Computed values

1. CuNb2O6 (copper niobate), thin film exposing the (100) face, about 11 Å thick (on the ordered crystal's own axes), with Se for the outermost O: PBEsol total magnetic moment per atom 0.0 μB per atom
2. YFeSi (space group P4/nmm), (100)-oriented surface, 6.0 Å film: BEEF-vdW total magnetic moment per atom 0.5 μB per atom
3. HfCrN (space group P4/nmm), (100) surface, 9.3 Å film: MS1 (remark: doubtful) total magnetic moment per atom 0.2 μB per atom
4. TaMnNi6 (space group P4/mmm): BEEF-vdW total magnetic moment per atom 0.6 μB per atom